Calculated properties

r2SCAN gives Ce3Ni6Si2 (Im-3m, No. 229) a logarithmic derivative of the magnetic moment with respect to volume of 0.70 and a bulk modulus of elasticity of 107 GPa.
r2SCAN predicts that Hf2Co3Cu4 (Fmmm, No. 69) has a logarithmic derivative of the magnetic moment with respect to volume of 1.27 and a bulk modulus of elasticity of 167 GPa.
r2SCAN gives Mn2Pt4Cu3 (C2/m, No. 12) a logarithmic derivative of the magnetic moment with respect to volume of 0.42 and a bulk modulus of elasticity of 188 GPa.
r2SCAN predicts that Hf3Fe4P4 (Immm) has a logarithmic derivative of the magnetic moment with respect to volume of 1.55 and a bulk modulus of elasticity of 164 GPa.
r2SCAN gives Ca7MgZn2 (I4/mmm, No. 139) a logarithmic derivative of the magnetic moment with respect to volume of -0.25 and a bulk modulus of elasticity of 23.3 GPa.
r²SCAN+U gives MnAlW2O8 (Pc) a logarithmic derivative of the magnetic moment with respect to volume of 0.16 and a bulk modulus of elasticity of 185 GPa.
r2SCAN predicts that La12Si5Bi (Immm, No. 71) has a logarithmic derivative of the magnetic moment with respect to volume of 0.65 and a bulk modulus of elasticity of 45.7 GPa.
r2SCAN predicts that Pd5PtCu4 (P4/mmm, No. 123) has a logarithmic derivative of the magnetic moment with respect to volume of 0.37 and a bulk modulus of elasticity of 183 GPa.